Computed values

In2Al3As3Sb2 [Imm2, orthorhombic] / r2SCAN meta-GGA / lattice constant a: 4.270 Å / lattice constant b: 4.274 Å / lattice constant c: 30.13 Å
Mn3Rh2Se8 [C2/m, monoclinic], Ru atom occupying a Rh lattice site (Ru_Rh), sublattice concentration 1/4 / r2SCAN meta-GGA (remark: not the ground state; doubtful) / lattice constant a: 12.55 Å / lattice constant b: 7.301 Å / lattice constant c: 6.535 Å / mean distance from the doped site to its 6 nearest neighbours: 2.508 Å / change in volume per atom: -0.172 %
Li2CuAsS4 [I-42m] / HSE06 hybrid DFT / lattice constant a: 5.308 Å / lattice constant c: 11.03 Å
NbW3S4Te4 [Pm, monoclinic] / r²SCAN+rVV10 / lattice constant a: 5.864 Å / lattice constant b: 3.393 Å / lattice constant c: 13.55 Å
Ti2WMn3 [P4/mmm, tetragonal] / DFT (PBEsol) / lattice constant a: 2.946 Å / lattice constant c: 8.854 Å
LaAu10Ag2 [P-1, triclinic] / r2SCAN meta-GGA / lattice constant a: 5.621 Å / lattice constant b: 7.232 Å / lattice constant c: 7.235 Å
La3Rh18GaSi11 [C2, monoclinic] / r2SCAN meta-GGA / lattice constant a: 10.39 Å / lattice constant b: 12.14 Å / lattice constant c: 8.011 Å
Sr2SnO4 [P42/ncm, tetragonal], Ag atom occupying a Sr lattice site (Ag_Sr), sublattice concentration 1/8 / r2SCAN meta-GGA / lattice constant a: 5.744 Å / lattice constant c: 12.52 Å / mean distance from the doped site to its 7 nearest neighbours: 2.643 Å / change in volume per atom: -0.864 %
Ca2MgSe3 [Immm], S substituting for Se (site 2 of 2), 1 in 15 / r2SCAN meta-GGA / lattice constant a: 4.065 Å / lattice constant b: 5.821 Å / lattice constant c: 12.21 Å / mean distance from the doped site to its 6 nearest neighbours: 2.829 Å / change in volume per atom: -0.847 %
Sc4AsSbBi2 [P2/m, monoclinic] / r2SCAN meta-GGA / lattice constant a: 7.151 Å / lattice constant b: 4.111 Å / lattice constant c: 7.194 Å
Ni6Ge2Si [P-62m], Cu substituting for Ni (13-fold site), 1 in 18 / DFT (PBEsol) / lattice constant a: 6.394 Å / lattice constant c: 2.889 Å / mean distance from the doped site to its 13 nearest neighbours: 2.600 Å / change in volume per atom: 0.810 %
ZrTiAs2 [P63mc, hexagonal] / r2SCAN meta-GGA / lattice constant a: 3.742 Å / lattice constant c: 12.45 Å
Rb2NaHgF6 [I4/m] / DFT (PBEsol) / lattice constant a: 6.140 Å / lattice constant c: 9.012 Å
HfSnS4 [P3m1, trigonal], Lu atom occupying a Hf lattice site (Lu_Hf) (site 1 of 2), sublattice concentration 1/6 / r²SCAN+D3(BJ) / lattice constant a: 3.664 Å / lattice constant c: 23.51 Å / mean distance from the doped site to its 6 nearest neighbours: 2.630 Å / change in volume per atom: -0.288 %
hexagonal YGaO3 [P63cm, hexagonal], Hf atom occupying a Ga lattice site (Hf_Ga), sublattice concentration 1/6 / r2SCAN meta-GGA / lattice constant a: 6.113 Å / lattice constant c: 11.77 Å / mean distance from the doped site to its 5 nearest neighbours: 2.031 Å / change in volume per atom: 3.282 %
Hf5Ti2C7 [P-1], O substituting for C (site 2 of 4), 1 in 14 / r2SCAN meta-GGA / lattice constant a: 3.225 Å / lattice constant b: 7.208 Å / lattice constant c: 7.880 Å / mean distance from the doped site to its 6 nearest neighbours: 2.347 Å / change in volume per atom: -0.283 %
YSc2Cu, (110) surface slab, slab thickness of about 8 Å, surface indexed in the ordered cell / DFT (PBEsol) / lattice constant a: 5.893 Å / lattice constant b: 7.113 Å / mean distance to the nearest neighbour: 2.627 Å / height between the outermost atoms: 7.113 Å
hexagonal delafossite ScCuO2, Re atom occupying a Sc lattice site (Re_Sc), 25% Re-doped / r2SCAN meta-GGA / lattice constant a: 3.209 Å / lattice constant c: 11.42 Å / mean distance from the doped site to its 6 nearest neighbours: 2.108 Å / change in volume per atom: -0.766 %
SnGe6 [Imm2, orthorhombic] / r2SCAN meta-GGA / lattice constant a: 4.103 Å / lattice constant b: 28.80 Å / lattice constant c: 5.799 Å
Fe5Ga3 [Cmmm, orthorhombic] / DFT (PBEsol) / lattice constant a: 7.113 Å / lattice constant b: 7.374 Å / lattice constant c: 3.613 Å
Cs2In2As2O [C2/m] / HSE06 hybrid DFT / lattice constant a: 13.18 Å / lattice constant b: 4.362 Å / lattice constant c: 8.593 Å / density: 5.173 g/cm³ / mean distance to the nearest neighbour: 2.595 Å / β of the conventional cell: 120.7 °
YAuAl [Pnma, orthorhombic] / r2SCAN meta-GGA / lattice constant a: 7.198 Å / lattice constant b: 4.455 Å / lattice constant c: 7.762 Å
Mg3Au2Ge4 [C2/m] / DFT (PBEsol) / lattice constant a: 10.91 Å / lattice constant b: 4.188 Å / lattice constant c: 8.504 Å / density: 7.383 g/cm³ / mean distance to the nearest neighbour: 2.646 Å / β of the conventional cell: 118.8 °
RbLiCrO4 [P63], N substituting for O (5-fold site), 1 in 24 / r2SCAN meta-GGA / lattice constant a: 5.377 Å / lattice constant c: 9.201 Å / mean distance from the doped site to its nearest neighbour: 1.674 Å / change in volume per atom: 0.592 %
Hf3ZrS5Te3 [P3m1] / r²SCAN+D3(BJ) / lattice constant a: 3.751 Å / lattice constant c: 25.05 Å
CoSi4 [I4/mmm, tetragonal] / r2SCAN meta-GGA / lattice constant a: 3.721 Å / lattice constant c: 10.06 Å
Y4ZnAl3 [P4/mmm, tetragonal], Hf atom occupying an Y lattice site (Hf_Y) (next to 4 Al and 4 Zn), 25% Hf-doped / r2SCAN meta-GGA / lattice constant a: 3.463 Å / lattice constant c: 14.57 Å / mean distance from the doped site to its 8 nearest neighbours: 2.886 Å / change in volume per atom: -5.947 %
r-TiAl2, Ni atom occupying a Ti lattice site (Ni_Ti), sublattice concentration 1/8 / DFT (PBEsol) / lattice constant a: 3.922 Å / lattice constant c: 23.90 Å / mean distance from the doped site to its 12 nearest neighbours: 2.770 Å / change in volume per atom: -1.547 %
Hf2Cr3Al [R-3m] / r2SCAN meta-GGA / lattice constant a: 4.921 Å / lattice constant c: 13.00 Å
Sc9Al3O2 [P-3m1, trigonal], Co atom occupying an Al lattice site (Co_Al) (site 1 of 2), 16.7% Co-doped / DFT (PBEsol) / lattice constant a: 6.157 Å / lattice constant c: 7.486 Å / mean distance from the doped site to its 12 nearest neighbours: 3.017 Å / change in volume per atom: -1.218 %
La3Sc3As2S [Cm, monoclinic] / r2SCAN meta-GGA (remark: doubtful: the cells may differ in a second way, such as a distortion that only some of them made, so their differences needn't come from the stated change) / lattice constant a: 11.59 Å / lattice constant c: 10.08 Å
Ca3SbBr3 [Pm-3m, cubic] / DFT (PBEsol) / lattice constant a: 6.029 Å